## ordered Mg0.4Cd0.4Zn0.2Te (space group I-4m2), In substituting for Cd (InCd), 25% In
DFT (r2SCAN) results
remark: doubtful: the moment doesn't fit the electron count, so bands are partly filled on this k-mesh
total spin magnetic moment of the cell: 0.750 Bohr magnetons
max. atomic spin moment ms: 0.185 Bohr magnetons

## Cs2AuMnBr6 (space group I4/mmm), neutral Au self-interstitial (Au_{i}), 30-atom cell
DFT (r2SCAN) results
total spin magnetic moment of the cell: 13 Bohr magnetons
max. atomic spin moment ms: 4.322 Bohr magnetons

## InGaS3 (space group P6_1), Cl substituting for S (ClS) (site 2 of 3), 1 in 18
r²SCAN+D4 results
total spin magnetic moment of the cell: 1 Bohr magnetons
max. atomic spin moment ms: 0.287 Bohr magnetons

## LuSbI6 (space group C2), Se substituting for I (SeI) (site 3 of 3), 1 in 24
r²SCAN+D3(BJ) results
total spin magnetic moment of the cell: 1 Bohr magnetons
max. atomic spin moment ms: 0.515 Bohr magnetons

## NaCuZr2F11 (space group P-1), neutral vacancy on the F sublattice (VF) (site 1 of 6), 30-atom cell
DFT (PBEsol) results
remark: doubtful
total spin magnetic moment of the cell: 0.289 Bohr magnetons
max. atomic spin moment ms: 0.531 Bohr magnetons

## Ga3AlN2P2 (space group Amm2), Pb substituting for Al, 1 in 4
DFT (PBEsol) results
remark: doubtful
total spin magnetic moment of the cell: 0.333 Bohr magnetons
max. atomic spin moment ms: 0.050 Bohr magnetons

## Bi3Te2S (space group P-3m1), Ni substituting for Bi (NiBi) (next to 3 S), 1 in 18
r²SCAN+rVV10 results
remark: doubtful: the moment doesn't fit the electron count, so bands are partly filled on this k-mesh
total spin magnetic moment of the cell: 1.222 Bohr magnetons
max. atomic spin moment ms: 1.393 Bohr magnetons

## alpha-molybdic anhydride (space group Pnma), Pd substituting for Mo (PdMo), 25% Pd
DFT (LDA) results
total spin magnetic moment of the cell: 2.056 Bohr magnetons
max. atomic spin moment ms: 0.874 Bohr magnetons

## HfZr2S6, Ta substituting for Hf (TaHf) in a sheet, 1 in 4
DFT (r2SCAN) results
remark: doubtful: the k-mesh, or the interpolation on it, may be too coarse
total spin magnetic moment of the cell: 0.493 Bohr magnetons
max. atomic spin moment ms: 0.082 Bohr magnetons

## ordered Cd0.25Zn0.75O (space group R-3m), Al substituting for Zn (AlZn) (site 2 of 2), 16.7% Al
r²SCAN+D3(BJ)-ATM results
remark: doubtful
total spin magnetic moment of the cell: 0.120 Bohr magnetons
max. atomic spin moment ms: 0.038 Bohr magnetons

## La2LuScO6 (space group P-6m2), Cl substituting for O (next to 3 Lu), 1 in 24
r²SCAN+D3(BJ)-ATM results
total spin magnetic moment of the cell: 1 Bohr magnetons
max. atomic spin moment ms: 0.060 Bohr magnetons

## TiVCl6 (space group C2/m), Co substituting for V, 1 in 4
r²SCAN+rVV10 results
total spin magnetic moment of the cell: 0.000 Bohr magnetons
max. atomic spin moment ms: 2.588 Bohr magnetons